Calculated properties

compound  symmetry  case  method  remark  result
clean Ir(111) single-crystal surface  -  ordered monolayer of the thiol C10H5F17S (R-SH → RS* + ½ H2, R = 1H,1H,2H,2H-perfluorodecyl), 3.14 molecules per nm², 2 per cell  optB88-vdW on rev-vdW-DF2 geometries  not checked against measurements; noisy by about 0.05 eV  surface work function prior to functionalisation 5.78 eV
SiH2CH3 on Si-terminated tetragonal WSi2(112) in the presence of preadsorbed fluorine (16.9 × 10¹⁴ atoms/cm²)  -  1.24 nm² cell  RPBE//rev-vdW-DF2  the same calculation in rev-vdW-DF2 missed its lab check on clean surfaces; the surface itself rearranges; the layer rearranges into a lower form than its reference; an adsorbed state may be short-lived; the layer has a lower arrangement that the search missed; may include a further rebuilding of the surface  adsorption energy difference from the bare surface (positive if weaker) 1.74 eV
intermediate of the gas-phase ligand exchange Rh(C2H4)2(acac) + AlCl3 → Rh(C2H4)2Cl + Al(acac)Cl2  -  singlet, with both the old and the new bonds; acac: acetylacetonate  PBE0-D3(BJ)//ωB97X-D3(BJ)  not checked against measurements  H − H(separated reactants) at 298 K -142.7 kJ/mol
TaP (tantalum monophosphide)  I41md, No. 109  free-standing (001) nanofilm (thickness 0.57 nm), 4 atomic layers, unlike faces with the top one Ta-terminated, with 9 N atoms/nm² adsorbed in an ordered layer on the top face  RPBE on rescaled r2SCAN geometries  this method missed its lab check on elements' work functions  work function Φ averaged over both faces 5.96 eV
stibnite antimony(III) sulfide  -  Au_i defect  DD-RSH-CAM  a lower state may be missing; spin-orbit coupling matters here, and is left out; less sure for a partly filled d or f shell; a charge may not be stable; this method missed its lab check  charge-state transition level (3+/1+) referenced to the VBM 0.14 eV; charge-state transition level (3+/1+) under the CBM 1.67 eV
a-SiO2 (4.1 OH/nm²)  -  reaction O-H* + O-BF2* → (O)2BF* + HF (later ligand exchange; following O-H* + BF3 → O-BF2* + HF; the grafted B is bonded to one O and one OH of the surface), 1.45 nm² cell  transition-state theory on HSE06-D3(BJ)//r2SCAN+rVV10 with a CCSD(T) cluster correction  r2SCAN+rVV10 missed its lab check on barriers; one patch of a glass that a learned potential made  decadic logarithm of the unimolecular rate constant in s⁻¹ for barrier crossing at 100 °C -2.2; decadic logarithm of the unimolecular rate constant in s⁻¹ for barrier crossing at 200 °C 0.8; decadic logarithm of the unimolecular rate constant in s⁻¹ for barrier crossing at 300 °C 2.8; decadic logarithm of the unimolecular rate constant in s⁻¹ for barrier crossing at 400 °C 4.2
pristine (10-10) facet of β-phase Si3N4  -  surface N atom (bonded to 2 Si, and to Zn of the adsorbate; level with the adsorbate-free surface's top heavy atom; one of 2 alike) beside reacted ZnEt2 (split into C2H5Zn (on N) and C2H5 (on Si)), coverage 0.76 per nm²  r2SCAN on r2SCAN+rVV10 geometries  other products may be lower  ground-state partial charge on N from Bader analysis -2.16 e; Bader charge on N in the core-hole state, including the charge of the hole -1.63 e; range (max − min) of N 1s shifts over like atoms in the initial-state approximation 0.13 eV
amorphous In-Ga-Zn oxide (In:Ga:Zn = 1:4:1)  -  O atom (bonded to 1 In, 2 Ga and 1 Zn; 2.44 Å from the defect) at interstitial H (charge -1; as a hydroxyl; nearest metals In at 2.4 Å, Ga at 2.5 Å, Ga at 2.7 Å, In at 2.8 Å and In at 2.8 Å)  LAK on r2SCAN geometries  such values missed their lab check; a learned potential made the glass; metals trap two of the electrons, and in HSE06 such forms are almost never as stable as charge +1; includes a lasting rearrangement of the glass  ¹⁷O quadrupole coupling constant (C_Q) -4.54 MHz
amorphous indium gallium zinc oxide with an atomic ratio of In:Ga:Zn = 3:1:1  -  In atom (neighbours O at 2.04, 2.08, 2.15, 2.32 and 2.37 Å; nearest metal Zn at 3.09 Å; 2.16 Å from the defect) at an O vacancy (charge +2; the missing O was bonded to 4 In; nearest metals In at 2.2 Å, In at 2.4 Å, In at 2.5 Å, In at 2.8 Å and Zn at 3.3 Å)  HSE06 ΔSCF on r2SCAN geometries  not checked against measurements; a learned potential made the glass; includes a lasting rearrangement of the glass; without the cell's charged background, about 0.2 eV higher per unit of positive charge  In 3d core-level shift (CLS) from the mean In binding energy in the pristine film 0.34 eV
bare Ta(110)  -  C atom (in C2H5N; bonded to 3 H and N) of reacted SiMe2(NMe2)2 (split into C4H12NSi (on Ta), C2H5N (on Ta) and H (on Ta)), coverage 0.81 per nm²  RPBE ΔSCF on r2SCAN+rVV10 geometries  not checked against measurements; other products may be lower  vacuum-referenced C 1s binding-energy shift (work function of the adsorbate-free surface added) vs. gas-phase SiMe2(NMe2)2 (C bonded to 3 H and N) -0.74 eV
clean GaN(10-10)  -  surface Ga atom (bonded to 3 N, and to O of the adsorbate; level with the adsorbate-free surface's top heavy atom; Ga-N 1.91 to 1.94 Å, Ga-adsorbate O 2.08 Å) beside intact adsorbed CO2, coverage 1.01 per nm²  r2SCAN ΔSCF on r2SCAN+rVV10 geometries  its lab check passed, but had no case like this  XPS chemical shift of Ga 2p3/2 from the substrate component 1.09 eV; Ga 2p3/2 CLS in the initial-state approximation, relative to the substrate peak 0.88 eV; Ga 2p3/2 final-state shift vs. the substrate line 0.21 eV
AlSc  Pm-3m, No. 221  B_i defect, most stable site, B next to 2 Al and 4 Sc  r²SCAN  rough, from a coarse k-mesh  relaxation volume 16.2 Å³
a single Ru adatom at a close-packed step of V(110)  -  -  RPBE  -  relative energy of the lower-edge step site (terrace = 0) -0.537 eV
uncovered (110) face of molybdenum  -  gain peak (mostly the symmetric stretch of H bonded to Mo and Si) in the infrared difference spectrum (after less before, reacting groups only, field normal to the surface, 20 cm-1 line width) of the step SiH3* → SiH2* + H* (earlier: SiH4 dissociates at its bond to H), 1.1 nm² cell  r2SCAN+rVV10  such values missed their lab check in r2SCAN+rVV10; the product may have lower forms  ν̃_harm 1568 1/cm
beta-gallia  -  Au_Ga defect, charge -1, spin 1/2, on the Ga site with 6 O at a mean 2.00 Å, about C1 symmetry, nucleus: Ga with 4 O at 1.80 to 1.86 Å, 3.38 Å from the atom with the most spin  HSE  the isotropic part lacks core polarization  smallest-magnitude principal value of the ⁶⁹Ga hyperfine tensor 9.09 MHz; intermediate-magnitude principal value of the ⁶⁹Ga hyperfine tensor 9.71 MHz; ⁶⁹Ga principal hyperfine coupling constant (largest in magnitude) 15.3 MHz
α-Al2O3 (0001) (hydroxylated, bridging OH: 15.3 nm⁻²)  -  C atom (in C10H24N3W; bonded to 3 H and N; one of 2 alike) of the adsorbed product of the step O-H* + W(NtBu)2(NMe2)2 → O-W(NtBu)2(NMe2)* + HNMe2, coverage 0.73 per nm²  PBEsol ΔSCF on r2SCAN+rVV10 geometries  its lab check passed, but had no case like this; the product may have lower forms  EB(C 1s) (adsorbate-free surface E_vac = 0, calibrated to one experimental line) 289.43 eV
uncovered (111) face of copper  -  surface Cu atom (bonded to 9 Cu, and to C of the adsorbate; 0.1 Å above the adsorbate-free surface's top heavy atom) beside reacted LaCp3 (split into C10H10La (on Cu) and C5H5 (on Cu)), coverage 1.14 per nm²  r2SCAN ΔSCF on r2SCAN+rVV10 geometries  its lab check passed, but had no case like this; other products may be lower  Cu 2p3/2 core-level binding energy relative to EF (calibrated against one experimental peak) 932.75 eV; XPS chemical shift of Cu 2p3/2 from the substrate component -0.05 eV; Cu 2p3/2 CLS in the initial-state approximation, relative to the substrate peak -0.06 eV; Cu 2p3/2 final-state shift vs. the substrate line 0.01 eV
amorphous InGaZnO4 with a surface OH density of 6.9 nm⁻²  -  band of the Si-H stretch of SiH2 bonded to two O (the lower in wavenumber of 2 such; one mode per cell) at the reacting site after the step O-H* + O-SiH3* → (O)2SiH2* + H2 (earlier: SiH3(NiPr2) binds at O-H and loses NiPr2 as HNiPr2), 1.2 nm² cell  rev-vdW-DF2  such values missed their lab check in r2SCAN+rVV10; one small patch, and a learned potential made the glass; the product may have lower forms  ν̃_harm 2045 1/cm
substitutional C on an O site with added H near the amorphous Al2O3/amorphous InGaZnO4 interface  -  0.1 Å into the amorphous InGaZnO4 from interface 2  HSE  one site in one model; includes a wider rearrangement of the stack; an unsure charge correction; its depth differs with its charge; the defect moves or rebonds away from this site; not checked against measurements  binding energy of H relative to a free H atom (positive if bound), charge state +3 before and after binding 3.76 eV; energy released on binding a free H atom, with the Fermi level at the conduction-band minimum of amorphous InGaZnO4 2.89 eV
monoclinic zirconium oxide  P21/c, No. 14  Cr_Zr defect, charge -1, spin 3/2, about C1 symmetry, nucleus: O with 1 Cr at 2.09 Å and 3 Zr at 2.15 to 2.26 Å, 2.09 Å from the atom with the most spin  HSE  -  isotropic part of the ¹⁷O hyperfine tensor 2.30 MHz; ¹⁷O anisotropic hfi parameter (A∥ − a)/2 0.80 MHz; ¹⁷O NQCC -1.85 MHz; electric field gradient asymmetry parameter 0.30; net spin within the atom's Voronoi cell 0.006 electrons; s-projected spin magnetization within the atom's PAW sphere -0.001 electrons
the gas-phase dissociative ionization e⁻ + IrCp(CO)(thf) → IrCp(thf) + CO⁺ + 2 e⁻  -  thf: tetrahydrofuran  r2SCAN-D4//ωB97X-D3(BJ)  not checked against measurements; a ground state's spin is unsure  0 K thermochemical limit for the reaction 16.97 eV
free-standing wurtzite (P6_3mc) GaN(10-10) slab with 6 cation layers  -  2×1 cell, bare, doped with 1 Y for Ga per 33 Å² cell, dopants in the second cation layer  r2SCAN+rVV10  not checked against measurements  average ECN of Y 3.9; mean yttrium bond length ⟨d⟩ 2.233 Å; avg. Y partial charge (Bader) 2.00 e; average bond vector change in regions remote from the dopants 0.01 Å
one S atom on free-standing graphene with a trivacancy  -  -  HSE06-D3(BJ) on r2SCAN+rVV10 geometries  r2SCAN+rVV10 missed the one such barrier measured; bonds of the sheet break open; only between two bound sites, not for getting free; the top is a crossing of two spin states, not a saddle; leaving the opening costs more; partly strain, at r2SCAN+rVV10's lattice constant  through-sheet diffusion barrier measured from the landing position 0.42 eV
reaction intermediate for In–N bond cleavage by HF2⁻ in the InN cluster model In(NH2)2(NH3)-NHIn(NH2)2(NH3) in aqueous solution  -  3 further explicit waters, etchant at 1 mol/L, a path on which the metal first binds the new group; at this point: with the bond whole and a new group other than water on the metal  ωB97M-V/SMD//B3LYP-D4  -  In-N WBO (bond to leaving group) 0.41; IAO atomic charge at the In centre 1.46 e; charge of the departing N atom in the intrinsic atomic orbital basis -1.01 e